| Crystal | Symmetry | Case | Method | Calculated band gap [eV] |
|---|---|---|---|---|
| tetragonal MnPt8 | I4/mmm, no. 139 | +2.25% shear strain between [100] and [001] | DFT-HSE06 | 0.00 |